First-principles data

With N12, we obtain for monoclinic Au₆Sb₃Te₂Se (#8) (remark: doubtful: it includes the strain energy of another functional's geometry) a ΔH_mix relative to Au₂SbTe (R3m) and Au₂SbSe (R3m) of 2.376 meV per atom.